{"compound": "Cd₂Zn₄S₅Te", "space_group": "P3", "system": "-4.5% biaxial strain in the (0001) plane, other dimensions held", "method": "evGW0@r2SCAN", "computed band gap [eV]": 3.12}
{"compound": "AgCu", "space_group": "P4/mmm", "system": "-1.5% uniaxial strain along [110]", "method": "OFR2", "computed band gap [eV]": 0.00}